First-principles data

| Crystal | Case | Theory | Remark | ΔE_elec (quartet − sextet) [eV] |
|---|---|---|---|---|
| gaseous MnCp(CO)(NH3)⁺ | sextet, cation of: ammine(carbonyl)(cyclopentadienyl)manganese | r2SCAN-D4//ωB97X-D3(BJ) | a ground state's spin is unsure | -0.16 |